First-principles data

DFT-r2SCAN run on Ba7Ga4As9 (Pmmn), Ge substituting for As (site 5 of 5), 1 in 18 (remark: doubtful: it includes the strain energy of another functional's geometry) finished: energy of substitution = 1.84 eV